Computed values

- bare (111)-oriented copper surface, surface Cu atom (bonded to 9 Cu, and to Mo of the adsorbate; level with the adsorbate-free surface's top heavy atom) beside the adsorbed product of the step MoCl4* → MoCl3* + Cl* (earlier: MoCl5 dissociates at its bond to Cl), coverage 1.14 × 10¹⁴ cm⁻²: PBEsol ΔSCF on r2SCAN+rVV10 geometries (remark: its lab check passed, but had no case like this; the product may have lower forms) Cu 2p3/2 core-level binding energy relative to EF (calibrated against one experimental peak) 932.62 eV, XPS chemical shift of Cu 2p3/2 from the substrate component -0.19 eV